Q: What does PBEsol+D3(BJ) give for CsRb2TlCl4 (I4/mmm) (remark: doubtful: it includes the strain energy of another functional's geometry)?
A: The energy of mixing from Rb3TlCl4 and Cs3TlCl4 in the I4/mmm structure is 4.424 meV/atom.